Calculated properties

Formula  Case  Functional  Remark  Core-level Zn 2p binding-energy shift (relative to its element's mean in the defect-free film) [eV]
a-InGaZnO<sub>4</sub> (low density, 5.53 g/cc)  Zn atom (with a share of the trapped electrons; neighbours O at 1.96, 2.06 and 2.12 Å; nearest metal Ga at 2.55 Å; 1.65 Å from the defect) at an O vacancy (charge 0; the missing O was bonded to 2 In, 1 Ga and 1 Zn; nearest metals Ga at 1.4 Å, Zn at 1.6 Å, In at 2.5 Å, In at 2.9 Å and Ga at 3.1 Å)  r²SCAN ΔSCF  not checked against measurements; a learned potential made the glass  0.04